DFT results

[a mean-field microkinetic model on r2SCAN+rVV10//rev-vdW-DF2 (worse than guessing on published processes)] Ir(acac)(CO)2/Zn(C2H5)2 thermal ALD process for Ir on Ir(111), doses: 10 Pa for 2 s then 100 Pa for 10 s, with 5 s purges, acac: acetylacetonate (remark: this model missed its lab check; the model has no sink for the precursor's carbon, so any that stays limits growth; the cycles deposit an excess of the co-reactant's metal, with solid C favoured; the co-reactant alone keeps depositing its own metal; the outcome rests on a by-product's vapour pressure, which is very unsure): net GPC (Ir, 200 °C) = 0.00 atoms/nm², net GPC (Ir, 300 °C) = 0.079 atoms/nm²